At the r2SCAN (VASP) level, Sb solute atom at an Au lattice site, coherent TB on (111), in Au (space group Fm-3m) (remark: not checked against measurements) shows a segregation energy at the site closest to the fault plane (negative = bound) of -0.054 eV.

At the r2SCAN (VASP) level, Sb substituting for Ge at an intrinsic stacking fault (ISF) on (111) in Ge (space group Fd-3m) (defect charge of +1) (remark: not checked against measurements) shows a segregation energy at the site closest to the fault plane (negative = bound) of -0.068 eV.

At the r2SCAN meta-GGA level, Ge substituting for Ru at the unstable stacking fault for [001] slip on the (110) plane of RuAl (space group Pm-3m) (remark: not checked against measurements; this method probably overstates the magnetism; the straight path's top, though a path that relaxes sideways is lower) shows a segregation energy at the site closest to the fault plane (negative = bound) of 0.308 eV and a segregation energy at the lowest-energy site near the fault (negative = bound) of 0.009 eV.

According to RPBE on r2SCAN geometries, Nb-site Li at the energy barrier top for 1/2[1-11] shear on (110) in Nb (space group Im-3m) (remark: not checked against measurements) has a segregation energy at the site closest to the fault plane (negative = bound) of -0.162 eV.

At the PBEsol on rescaled r2SCAN geometries (VASP) level, Pb substituting for Al at an intrinsic stacking fault (ISF) on (111) in Al (space group Fm-3m) (remark: not checked against measurements) shows a segregation energy at the site closest to the fault plane (negative = bound) of -0.129 eV.

At the RPBE on r2SCAN geometries level, W_Mo at the (110) stacking fault in MoSi₂ (space group I4/mmm) (1/4[1-11] translation across the fault plane) (remark: not checked against measurements) shows a segregation energy at the site closest to the fault plane (negative = bound) of 0.066 eV and a segregation energy at the lowest-energy site near the fault (negative = bound) of 0.001 eV.

At the PBEsol on r2SCAN geometries level, In substituting for Ga at a prismatic stacking fault (PSF) on (11-20) in GaN (space group P6₃mc) (R = 1/2[1-101], q = 0) (remark: not checked against measurements) shows a segregation energy at the site closest to the fault plane (negative = bound) of -0.116 eV.

At the PBEsol on r2SCAN geometries level, a Ru vacancy at the (0001) unstable stacking fault along the 1/3[1-100] slip path in Ru (space group P6₃/mmc) (remark: not checked against measurements; the reference site may not be converged) shows a segregation energy at the site closest to the fault plane (negative = bound) of -0.610 eV.

At the r2SCAN (VASP) level, Y substituting for Ga at an intrinsic stacking fault (ISF) on (111) in GaAs (space group F-43m) (defect charge of 0) (remark: not checked against measurements) shows a segregation energy at the site closest to the fault plane (negative = bound) of -0.199 eV and a change in the fault energy per 1% of sites (of the Ga sites, estimated for a dilute random solution) of -3.7 mJ/m².

At the r2SCAN (VASP) level, Mg solute atom at an B lattice site, coherent TB on (111), in BAs (space group F-43m) (twinned by rotation, not reflection, net charge -1) (remark: not checked against measurements; uncertain by about 0.005 eV from the potential step across the fault) shows a dopant segregation energy at the site closest to the fault plane, taken from the side of the polar fault with the lower dopant energy, negative values meaning segregation is favored of -0.085 eV and a dopant segregation energy at the most favorable site near the fault, taken from the side of the polar fault with the lower dopant energy, negative values meaning segregation is favored of -0.146 eV.

According to BEEF-vdW on rescaled rev-vdW-DF2 geometries, Sn in place of one Ir atom 0.8 Å below the Si-terminated IrSi(011) surface (axes b < a < c, Sn relaxes off the site) (remark: the same calculation in rev-vdW-DF2 missed its lab check on pure metals; reference state: a whole plane shifted sideways, so it may depend on the slab's size; reference state: metastable, as a structure with a displaced host atom lies lower) has a seg. energy (ref. like site at depth 3.5 Å, negative favors this site) of -1.77 eV.

At the r2SCAN meta-GGA level, Sb solute atom at an Cu lattice site, coherent TB on (111), in Cu (space group Fm-3m) (remark: not checked against measurements) shows a segregation energy at the site closest to the fault plane (negative = bound) of -0.078 eV.

At the PBEsol on rescaled r2SCAN geometries (VASP) level, Ti on Al's site at the intrinsic stacking fault on (111) in AlSb (space group F-43m) (charge +1) (remark: not checked against measurements; uncertain by about 0.005 eV from the potential step across the fault) shows a dopant segregation energy at the site closest to the fault plane, taken from the side of the polar fault with the lower dopant energy, negative values meaning segregation is favored of -0.054 eV.

At the PBEsol on r2SCAN geometries level, Li solute atom at an Ta lattice site, coherent TB on (112), in Ta (space group Im-3m) (after shear displacement parallel to the boundary plane, starting from the ideal structure) (remark: not checked against measurements; the reference site may not be converged) shows a segregation energy at the site closest to the fault plane (negative = bound) of -0.097 eV and a segregation energy at the lowest-energy site near the fault (negative = bound) of -0.178 eV.

At the RPBE on r2SCAN geometries level, Nb on Al's site at the superlattice intrinsic stacking fault on (111) in Al3Sc (space group Pm-3m) (with a shift of 1/3[-1-12]) (remark: not checked against measurements) shows a segregation energy at the site closest to the fault plane (negative = bound) of -0.157 eV and a segregation energy at the lowest-energy site near the fault (negative = bound) of -0.146 eV.

According to PBEsol on rescaled r2SCAN geometries (VASP), Mg_Ga at the (110) APB in GaP (space group F-43m) (with an in-plane translation away from the ideal structure, q = -1) (remark: not checked against measurements; the reference site may not be converged) has a segregation energy at the site closest to the fault plane (negative = bound) of 0.532 eV and a segregation energy at the lowest-energy site near the fault (negative = bound) of -0.145 eV.